{"compound": "As2 Se3", "space_group": "P21/c, monoclinic", "system": "freestanding sheet, 1-layer-thick film", "method": "LDA", "remark": "doubtful: it includes the strain energy of another functional's geometry", "energy of formation [eV per atom]": 0.03}
{"compound": "Tl2ZnI3Cl", "space_group": "P21", "method": "PET-OMAD-S (machine-learned potential)", "energy of formation [eV per atom]": -0.81}
{"compound": "O3 Sc2", "space_group": "R-3c, rhombohedral", "experiment": "O3 Sc2 (Ia-3): formation enthalpy -1906.7 kJ/mol (298 K)", "method": "r2SCAN", "remark": "doubtful: it includes the strain energy of another functional's geometry", "energy of formation [eV per atom]": -3.85}
{"compound": "RuPd3", "space_group": "Pm-3m", "method": "PET-OMAD-S (machine-learned potential)", "energy of formation [eV per atom]": 0.22}